Computed values

Crystal, Symmetry, System, Theory, Remark, Result
orthorhombic Sr2OIBr, "Ima2, #46", -0.75% equibiaxial strain in (100), DFT-PBEsol, without LO-TO splitting, highest Γ-point phonon frequency 460 cm^-1
Hf4SSe7, P3m1, -, HSE06+D3(BJ), -, calculated minimum direct band gap 2.079 eV